Task: estimate the r2SCAN+rVV10 result for Mn2Sc2Se5 (Cm).
Answer: maximum on-site magnetic moment 4.38 μB, magnetisation μ0M 0.07 T and energy advantage of parallel spin alignment over the best alternative arrangement -72 meV per magnetic atom